First-principles data

| Crystal | Space group | Method | Width of the hyperbolic frequency range [eV] | Mean imaginary dielectric constant ε₂ due to interband transitions at wavelengths of 800 to 2500 nm |
|---|---|---|---|---|
| Hf$_4$N$_5$ | #87 | r2SCAN | 0.00 | 7.3 |